First-principles data

We ran DFT (r2SCAN) on LiFe2Ru6Al3 (space group Immm) and found that its maximum local magnetic moment is 2.93 μ_B, its magnetic polarization J is 0.00 T, its absolute value of the spin polarization at EF is 0.00 % and its magnetic energy difference ΔE = E_other − EFM (lowest-energy other order) is -82 meV per magnetic atom.
We ran DFT (r2SCAN) on BaNi₄F₁₂ (space group Im3̄) and found that its magnetization M is 0.35 Bohr magnetons per atom.